When Zn2Au2Ba3 in Immm is calculated with r2SCAN meta-GGA, the Fermi-level DOS projected onto Ba 5d orbitals (per eV per Ba atom) is 0.91, the Fermi-level DOS projected onto Au 5d orbitals (per eV per Au atom) is 0.037 and the Fermi-level DOS projected onto Zn 3d orbitals (per eV per Zn atom) is 0.005.
When cubic Laves phase Ni2Pu in Fd-3m is calculated with r2SCAN meta-GGA, the Fermi-level DOS projected onto Pu 6d orbitals (per eV per Pu atom) is 0.20, the Fermi-level DOS projected onto Pu 5f orbitals (per eV per Pu atom) is 0.56 and the Fermi-level DOS projected onto Ni 3d orbitals (per eV per Ni atom) is 0.32.
When In2AgLa3 in P4/mmm is calculated with r2SCAN meta-GGA, the Fermi-level DOS projected onto La 5d orbitals (per eV per La atom) is 0.89, the Fermi-level DOS projected onto La 4f orbitals (per eV per La atom) is 0.089, the Fermi-level DOS projected onto Ag 4d orbitals (per eV per Ag atom) is 0.058, the Fermi-level DOS projected onto In 5s orbitals (per eV per In atom) is 0.035 and the Fermi-level DOS projected onto In 5p orbitals (per eV per In atom) is 0.34.
When ordered Ba0.5Sr0.5GaGe in P63/mmc is calculated with r2SCAN meta-GGA, the Fermi-level DOS projected onto Ba 5d orbitals (per eV per Ba atom) is 0.65, the Fermi-level DOS projected onto Sr 4d orbitals (per eV per Sr atom) is 0.45, the Fermi-level DOS projected onto Ga 4s orbitals (per eV per Ga atom) is 0.027, the Fermi-level DOS projected onto Ga 4p orbitals (per eV per Ga atom) is 0.26, the Fermi-level DOS projected onto Ge 4s orbitals (per eV per Ge atom) is 0.011 and the Fermi-level DOS projected onto Ge 4p orbitals (per eV per Ge atom) is 0.24.
When ZnPtTi in P-3m1 is calculated with r2SCAN meta-GGA, the Fermi-level DOS projected onto Ti 3d orbitals (per eV per Ti atom) is 0.56, the Fermi-level DOS projected onto Pt 5d orbitals (per eV per Pt atom) is 0.12 and the Fermi-level DOS projected onto Zn 3d orbitals (per eV per Zn atom) is 0.007.
When Ti4CSb2 in Pbam is calculated with r2SCAN meta-GGA, the Fermi-level DOS projected onto Ti 3d orbitals (per eV per Ti atom) is 1.05, the Fermi-level DOS projected onto C 2p orbitals (per eV per C atom) is 0.032, the Fermi-level DOS projected onto Sb 5s orbitals (per eV per Sb atom) is 0.013 and the Fermi-level DOS projected onto Sb 5p orbitals (per eV per Sb atom) is 0.11.
When SnCrS3 in P21/m is calculated with r2SCAN+rVV10, the Fermi-level DOS projected onto Cr 3d orbitals (per eV per Cr atom) is 0.058, the Fermi-level DOS projected onto Sn 5s orbitals (per eV per Sn atom) is 0.082, the Fermi-level DOS projected onto Sn 5p orbitals (per eV per Sn atom) is 0.028 and the Fermi-level DOS projected onto S 3p orbitals (per eV per S atom) is 0.058.
We ran r2SCAN+U on Pu3LiK4O8 in C2/m and found that its Fermi-level DOS projected onto Pu 6d orbitals (per eV per Pu atom) is 0.033, its Fermi-level DOS projected onto Pu 5f orbitals (per eV per Pu atom) is 1.03 and its Fermi-level DOS projected onto O 2p orbitals (per eV per O atom) is 0.016.
When Pt3FeV12 in Pmmm is calculated with r2SCAN meta-GGA, the Fermi-level DOS projected onto V 3d orbitals (per eV per V atom) is 0.91, the Fermi-level DOS projected onto Fe 3d orbitals (per eV per Fe atom) is 0.61 and the Fermi-level DOS projected onto Pt 5d orbitals (per eV per Pt atom) is 0.32.
When Rh5Th2Ge2 in P4/mmm is calculated with r2SCAN meta-GGA, the Fermi-level DOS projected onto Th 6d orbitals (per eV per Th atom) is 0.22, the Fermi-level DOS projected onto Th 5f orbitals (per eV per Th atom) is 0.085, the Fermi-level DOS projected onto Rh 4d orbitals (per eV per Rh atom) is 0.28, the Fermi-level DOS projected onto Ge 4s orbitals (per eV per Ge atom) is 0.022 and the Fermi-level DOS projected onto Ge 4p orbitals (per eV per Ge atom) is 0.16.
When Ru3Ta in P63/mmc is calculated with r2SCAN meta-GGA, the Fermi-level DOS projected onto Ta 5d orbitals (per eV per Ta atom) is 0.68 and the Fermi-level DOS projected onto Ru 4d orbitals (per eV per Ru atom) is 1.24.
We ran r2SCAN meta-GGA on Fe4Co in I4/m and found that its Fermi-level DOS projected onto Fe 3d orbitals (per eV per Fe atom) is 0.44 and its Fermi-level DOS projected onto Co 3d orbitals (per eV per Co atom) is 0.17.
We ran r2SCAN meta-GGA on Ti6NiIn2 in P-62m and found that its Fermi-level DOS projected onto Ti 3d orbitals (per eV per Ti atom) is 0.73, its Fermi-level DOS projected onto Ni 3d orbitals (per eV per Ni atom) is 0.29, its Fermi-level DOS projected onto In 5s orbitals (per eV per In atom) is 0.008 and its Fermi-level DOS projected onto In 5p orbitals (per eV per In atom) is 0.13.
When Al2Ga2Mg in I4/mmm is calculated with r2SCAN meta-GGA, the Fermi-level DOS projected onto Ga 4s orbitals (per eV per Ga atom) is 0.067, the Fermi-level DOS projected onto Ga 4p orbitals (per eV per Ga atom) is 0.22 and the Fermi-level DOS projected onto Al 3p orbitals (per eV per Al atom) is 0.17.
When PdFe2Nb8Sb4 in I-42m is calculated with r2SCAN meta-GGA, the Fermi-level DOS projected onto Nb 4d orbitals (per eV per Nb atom) is 0.50, the Fermi-level DOS projected onto Fe 3d orbitals (per eV per Fe atom) is 0.65, the Fermi-level DOS projected onto Pd 4d orbitals (per eV per Pd atom) is 0.073, the Fermi-level DOS projected onto Sb 5s orbitals (per eV per Sb atom) is 0.005 and the Fermi-level DOS projected onto Sb 5p orbitals (per eV per Sb atom) is 0.054.
When Ga3Mg2Sc in P4/mmm is calculated with r2SCAN meta-GGA, the Fermi-level DOS projected onto Sc 3d orbitals (per eV per Sc atom) is 0.69, the Fermi-level DOS projected onto Ga 4s orbitals (per eV per Ga atom) is 0.079 and the Fermi-level DOS projected onto Ga 4p orbitals (per eV per Ga atom) is 0.33.
We ran r2SCAN meta-GGA on In3Cu2Sr in Cmcm and found that its Fermi-level DOS projected onto Sr 4d orbitals (per eV per Sr atom) is 0.31, its Fermi-level DOS projected onto Cu 3d orbitals (per eV per Cu atom) is 0.060, its Fermi-level DOS projected onto In 5s orbitals (per eV per In atom) is 0.019 and its Fermi-level DOS projected onto In 5p orbitals (per eV per In atom) is 0.22.
We ran r2SCAN meta-GGA on CrRuIr6 in P4/mmm and found that its Fermi-level DOS projected onto Cr 3d orbitals (per eV per Cr atom) is 0.73, its Fermi-level DOS projected onto Ru 4d orbitals (per eV per Ru atom) is 1.10 and its Fermi-level DOS projected onto Ir 5d orbitals (per eV per Ir atom) is 0.59.
We ran r2SCAN meta-GGA on SnCoEr in Pnma and found that its Fermi-level DOS projected onto Er 5d orbitals (per eV per Er atom) is 0.54, its Fermi-level DOS projected onto Co 3d orbitals (per eV per Co atom) is 0.74, its Fermi-level DOS projected onto Sn 5s orbitals (per eV per Sn atom) is 0.011 and its Fermi-level DOS projected onto Sn 5p orbitals (per eV per Sn atom) is 0.19.
When SrPtZn2Sn in Imm2 is calculated with r2SCAN meta-GGA, the Fermi-level DOS projected onto Sr 4d orbitals (per eV per Sr atom) is 0.70, the Fermi-level DOS projected onto Pt 5d orbitals (per eV per Pt atom) is 0.27, the Fermi-level DOS projected onto Zn 3d orbitals (per eV per Zn atom) is 0.011, the Fermi-level DOS projected onto Sn 5s orbitals (per eV per Sn atom) is 0.040 and the Fermi-level DOS projected onto Sn 5p orbitals (per eV per Sn atom) is 0.58.
We ran r2SCAN meta-GGA on Ti5Rh4Pt in P4/mmm and found that its Fermi-level DOS projected onto Ti 3d orbitals (per eV per Ti atom) is 1.05, its Fermi-level DOS projected onto Rh 4d orbitals (per eV per Rh atom) is 0.36 and its Fermi-level DOS projected onto Pt 5d orbitals (per eV per Pt atom) is 0.33.
When Na2UHf2Te6 in C2/m is calculated with r2SCAN+rVV10, the Fermi-level DOS projected onto U 6d orbitals (per eV per U atom) is 0.68, the Fermi-level DOS projected onto U 5f orbitals (per eV per U atom) is 0.25, the Fermi-level DOS projected onto Hf 5d orbitals (per eV per Hf atom) is 1.07, the Fermi-level DOS projected onto Te 5s orbitals (per eV per Te atom) is 0.005 and the Fermi-level DOS projected onto Te 5p orbitals (per eV per Te atom) is 0.082.
When Al16Ni9La2 in Immm is calculated with r2SCAN meta-GGA, the Fermi-level DOS projected onto La 5d orbitals (per eV per La atom) is 0.54, the Fermi-level DOS projected onto La 4f orbitals (per eV per La atom) is 0.067, the Fermi-level DOS projected onto Ni 3d orbitals (per eV per Ni atom) is 0.30 and the Fermi-level DOS projected onto Al 3p orbitals (per eV per Al atom) is 0.21.
When CrV4Si3 in I4/mcm is calculated with r2SCAN meta-GGA, the Fermi-level DOS projected onto V 3d orbitals (per eV per V atom) is 0.95, the Fermi-level DOS projected onto Cr 3d orbitals (per eV per Cr atom) is 0.60 and the Fermi-level DOS projected onto Si 3p orbitals (per eV per Si atom) is 0.090.
When ZnSb in Imm2 is calculated with r2SCAN+rVV10, the Fermi-level DOS projected onto Zn 3d orbitals (per eV per Zn atom) is 0.012, the Fermi-level DOS projected onto Sb 5s orbitals (per eV per Sb atom) is 0.020 and the Fermi-level DOS projected onto Sb 5p orbitals (per eV per Sb atom) is 0.43.
When Rh3Sr2As4 in P4mm is calculated with r2SCAN meta-GGA, the Fermi-level DOS projected onto Sr 4d orbitals (per eV per Sr atom) is 0.25, the Fermi-level DOS projected onto Rh 4d orbitals (per eV per Rh atom) is 0.70, the Fermi-level DOS projected onto As 4s orbitals (per eV per As atom) is 0.012 and the Fermi-level DOS projected onto As 4p orbitals (per eV per As atom) is 0.30.
When Zr3Pd3In2Al in Amm2 is calculated with r2SCAN meta-GGA, the Fermi-level DOS projected onto Zr 4d orbitals (per eV per Zr atom) is 0.60, the Fermi-level DOS projected onto Pd 4d orbitals (per eV per Pd atom) is 0.13, the Fermi-level DOS projected onto In 5s orbitals (per eV per In atom) is 0.019, the Fermi-level DOS projected onto In 5p orbitals (per eV per In atom) is 0.13 and the Fermi-level DOS projected onto Al 3p orbitals (per eV per Al atom) is 0.13.
When IrSrO3 in C2/c is calculated with r2SCAN meta-GGA, the Fermi-level DOS projected onto Sr 4d orbitals (per eV per Sr atom) is 0.036, the Fermi-level DOS projected onto Ir 5d orbitals (per eV per Ir atom) is 1.00 and the Fermi-level DOS projected onto O 2p orbitals (per eV per O atom) is 0.28.
When Bi3Pd4CaBa2 in P-4m2 is calculated with r2SCAN+rVV10, the Fermi-level DOS projected onto Ba 5d orbitals (per eV per Ba atom) is 0.50, the Fermi-level DOS projected onto Ca 3d orbitals (per eV per Ca atom) is 0.21, the Fermi-level DOS projected onto Pd 4d orbitals (per eV per Pd atom) is 0.30, the Fermi-level DOS projected onto Bi 6s orbitals (per eV per Bi atom) is 0.038 and the Fermi-level DOS projected onto Bi 6p orbitals (per eV per Bi atom) is 0.57.
We ran r2SCAN meta-GGA on Sn2Rh9Ta in P4/mmm and found that its Fermi-level DOS projected onto Ta 5d orbitals (per eV per Ta atom) is 0.34, its Fermi-level DOS projected onto Rh 4d orbitals (per eV per Rh atom) is 0.67, its Fermi-level DOS projected onto Sn 5s orbitals (per eV per Sn atom) is 0.14 and its Fermi-level DOS projected onto Sn 5p orbitals (per eV per Sn atom) is 0.12.
When Zn4Rh4Sr3 in I-43m is calculated with r2SCAN meta-GGA, the Fermi-level DOS projected onto Sr 4d orbitals (per eV per Sr atom) is 0.066, the Fermi-level DOS projected onto Rh 4d orbitals (per eV per Rh atom) is 0.13 and the Fermi-level DOS projected onto Zn 3d orbitals (per eV per Zn atom) is 0.002.
When Bi4SbS7 in Cm is calculated with r2SCAN+rVV10, the Fermi-level DOS projected onto Bi 6s orbitals (per eV per Bi atom) is 0.008, the Fermi-level DOS projected onto Bi 6p orbitals (per eV per Bi atom) is 0.54, the Fermi-level DOS projected onto Sb 5s orbitals (per eV per Sb atom) is 0.007, the Fermi-level DOS projected onto Sb 5p orbitals (per eV per Sb atom) is 0.45 and the Fermi-level DOS projected onto S 3p orbitals (per eV per S atom) is 0.076.